Simulation summary

* MgS2Zn [P-4m2]: PET-OMAD-S (machine-learned potential) polycrystalline transverse sound velocity 2.740 km s⁻¹, Θ_D (elastic) 332.9 K
* NbAsP [Cm]: DFT (PBEsol) polycrystalline transverse sound velocity 3.970 km s⁻¹, Θ_D (elastic) 512.2 K
* ClF3Rb4 [Pm-3m]: DFT (PBE) polycrystalline transverse sound velocity 1.838 km s⁻¹, Θ_D (elastic) 200.2 K
* CuAu-ordered GaAlN2 [P-4m2], +2.4% biaxial strain in the (001) plane: DFT (PBEsol) polycrystalline transverse sound velocity 4.838 km s⁻¹, Θ_D (elastic) 715.9 K
* Al3P2N [Imm2]: DFT (PBEsol) polycrystalline transverse sound velocity 4.651 km s⁻¹, Θ_D (elastic) 606.5 K
* InN2Sc [P3m1], (0001) plane strained biaxially by -3%: DFT (PBEsol) polycrystalline transverse sound velocity 2.887 km s⁻¹, Θ_D (elastic) 398.6 K
* C4Ti3Zr [Pm-3m]: PET-OMAD-S (machine-learned potential) polycrystalline transverse sound velocity 5.107 km s⁻¹, Θ_D (elastic) 764.7 K
* wurtzite BP [P63mc]: PET-OMAD-S (machine-learned potential) polycrystalline transverse sound velocity 6.769 km s⁻¹, Θ_D (elastic) 981.0 K [experiment: BP (F-43m): Debye temperature 985 K]
* Cd3HgSe4 [P-43m]: DFT-LDA polycrystalline transverse sound velocity 1.559 km s⁻¹, Θ_D (elastic) 173.4 K
* NbTa3 [Fm-3m]: PET-OMAD-S (machine-learned potential) polycrystalline transverse sound velocity 1.239 km s⁻¹, Θ_D (elastic) 161.2 K [experiment: Nb0.25Ta0.75 (alloy, Im-3m): Debye temperature 260 K]
* Ru2AlSi [P4/mmm]: DFT (PBEsol) polycrystalline transverse sound velocity 4.016 km s⁻¹, Θ_D (elastic) 572.0 K
* Al3As2InSb2 [P-4m2]: DFT (PBEsol) polycrystalline transverse sound velocity 2.603 km s⁻¹, Θ_D (elastic) 286.6 K
* Cd4SeTe3 [P-43m]: DFT (PBEsol) polycrystalline transverse sound velocity 1.573 km s⁻¹, Θ_D (elastic) 164.8 K
* K4Mg4P3Sb [I4mm]: DFT (PBEsol) polycrystalline transverse sound velocity 2.757 km s⁻¹, Θ_D (elastic) 305.6 K
* MoNb [Pm-3m]: DFT-LDA polycrystalline transverse sound velocity 3.026 km s⁻¹, Θ_D (elastic) 401.8 K [experiment: Nb0.5Mo0.5 (alloy, bcc, Im-3m): Debye temperature 380 K (calorimetric)]
* CdSe4Zn3 [Cm]: PET-OMAD-S (machine-learned potential) polycrystalline transverse sound velocity 2.048 km s⁻¹, Θ_D (elastic) 237.7 K